Computed values

- Co4Fe3Ni2Sn3 [P-3m1]: r²SCAN electronic DOS in a window of about ±0.4 eV centered on the Fermi energy 0.520 states/eV per atom, spin polarization near the Fermi level -41.85 %, largest atomic spin magnetic moment 3.186 Bohr magnetons